[PET-OMat-S (machine-learned potential)] Al1 Mo3 Ni2 in P3m1 (remark: without LO-TO splitting): highest zone-center phonon frequency = 360 cm-1
[r2SCAN meta-GGA] Al2 Ba1 In2 Sr1 in P4mm: computed band gap = 0.00 eV